Calculated properties

Formula, Symmetry, System, Theory, Result
BaPbI, R-3m, "two-dimensional (2D) nanosheet, 1-layer", r2SCAN+D3(BJ), mean NN distance 3.320 angstrom; vertical height h between the lowest and highest atoms 9.210 angstrom; lattice parameter a 4.940 angstrom
ordered HgSe0.5Te0.5, Pmn2_1, "(010) facet, 9.0 Å slab", r2SCAN, mean NN distance 2.670 angstrom; distance between the top and bottom atomic planes of the slab 7.195 angstrom; minimum interatomic distance 2.604 angstrom